monoclinic YScN2 (C2) / PET-MAD-S 1.6 (machine-learned potential) / ΔHf: -2.05 eV atom⁻¹
orthorhombic AuC2N3 (Cmcm) / DFT (LDA) / ΔHf: 0.35 eV atom⁻¹
trigonal Ga2Al4As3Bi3 (P3m1) / PET-OMat-S (machine-learned potential) / volume per atom: 28.5 Å³ per atom
trigonal Sn2WMoSe8 (P3m1), under +2.25% shear between [0001] and [1-100] / DFT-HSE06 / mean density of states in a window of roughly ±0.4 eV centred on EF: 0.154 states/eV per atom
La2FeScSe6 (Fm-3m) / DFT-r2SCAN / mean density of states in a window of roughly ±0.2 eV centred on EF: 0.547 states/eV per atom / spin polarization near EF: -89.86 %
Al4N3P (R3m) / DFT-PBEsol / ΔHf: -1.03 eV atom⁻¹
Co4Cu3 (R-3m) / PBEsol+DMFT / largest long-lived d-shell local moment in the paramagnetic state: 0.766 Bohr magnetons / largest unscreened (instantaneous) d-shell local moment: 1.597 Bohr magnetons / quasi-particle mass in units of the bare band mass: 2.134
tetragonal Fe5CoRh2 (P4/mmm) / DFT-r2SCAN / mean density of states in a window of roughly ±0.4 eV centred on EF: 0.422 states/eV per atom / spin polarization near EF: -43.45 % / highest spin magnetic moment among all atomic sites: 3.122 Bohr magnetons
monoclinic PdNi5 (C2/m), FM / DFT-r2SCAN (remark: doubtful: it includes the strain energy of another functional's geometry) / ΔHf: 0.04 eV atom⁻¹
B1 yttrium(III) nitride / SOGGA (remark: without LO-TO splitting) / top zone-centre optical mode: 195 cm-1
orthorhombic AlVO4 (aluminium orthovanadate) (Cmcm) / DFT-HSE06 / calculated lowest direct bandgap: 4.705 eV
monoclinic V2Sn2S5Se3 (Pm) / PBEsol+DMFT / largest long-lived d-shell local moment in the paramagnetic state: 0.843 Bohr magnetons / largest unscreened (instantaneous) d-shell local moment: 1.927 Bohr magnetons / quasi-particle mass in units of the bare band mass: 1.627
tetragonal InGa2AlAs4 (I-4) / DFT-PBEsol / bulk modulus: 66 GPa
tetragonal Ti3Mo5 (P4/mmm), under biaxial strain of +2.4% in the (110) plane / DFT-PBEsol / volume per atom: 15.6 Å³ per atom
Nb4Co4SiGe3 (P-43m) / PET-OMat-S (machine-learned potential) / isotropic shear modulus μ (Hill approximation): 92.10 GPa / E_VRH: 236.2 GPa / elastic tensor component C11: 310.4 GPa / elastic tensor component C12: 116.1 GPa / elastic tensor component C44: 88.88 GPa / Voigt-Reuss-Hill Poisson ratio ν_VRH: 0.282
monoclinic SnPtS3Se (Pm) / HLE16 / orientationally averaged effective hole mass (harmonic average): 0.807 m_0 / median optical transition energy E_med: 3.286 eV
Hf2ZrSnS8 (P2/m) / r2SCAN+rVV10 / volume per atom: 22.8 Å³ per atom
La6CuPdAl6Si4 (P-62m) / DFT-r2SCAN / ρ: 5.304 g/cm3 / nearest-neighbor distance averaged over all atoms: 2.850 Å / a: 7.224 Å / cell length c: 8.850 Å / mean Pd-site bond distance (CN = 9): 2.827 Å
monoclinic C8H2Cl4O4 (C2/m) / G0W0+BSE (remark: doubtful: the result may have an error that comes from the set-up or the analysis) / energy of the first bright exciton: 4.806 eV
tetragonal LaPtPb2Si (I4mm) / OFR2 / ΔHf: -0.51 eV atom⁻¹
MgPt2Al (P4/mmm), +0.5% uniaxial strain along [001] / DFT-r2SCAN / average transverse strain: -0.171 %
rhombohedral InGaAl3Sb5 (R3m), under biaxial strain of +1.5% in the (0001) plane / DFT-HSE06 / a: 4.481 Å / cell length c: 53.63 Å / ρ: 4.671 g/cm3 / nearest-neighbor distance averaged over all atoms: 2.687 Å / shortest In nearest-neighbour distance: 2.784 Å / longest In–neighbour distance in the first coordination sphere: 2.829 Å
Bi2Si3O9 (P63/m), +2.4% uniaxial strain along [1-100] / DFT-HSE06 / calculated band gap: 5.07 eV
Ta2Sn3Te10 (P-3m1) / rev-vdW-DF2 / calculated band gap: 0.00 eV